Calculated properties

With GGA-PBEsol, we obtain for a free-standing 2D crystal of 4Ha-niobium diselenide (2 layers) a density of states N(E) averaged over approximately EF ± 0.2 eV of 0.833 states/eV per atom.
With GGA-PBEsol, we obtain for the (11-20) face of PbCdSSe in R3m (4.0 Å film) a specific surface energy of 0.18 J/m^2.